Computed values

crystal & method & activation energy (E$_{a}$) relative to the adsorbed reactant state [eV] \\
\hline
dissociation of adsorbed Al(N(CH$_{3}$)$_{2}$)(CH$_{3}$O) into adsorbed Al(CH$_{3}$O) and adsorbed N(CH$_{3}$)$_{2}$ on Al-terminated D023-ZrAl$_{3}$(110) & RPBE//rev-vdW-DF2 & 0.84 \\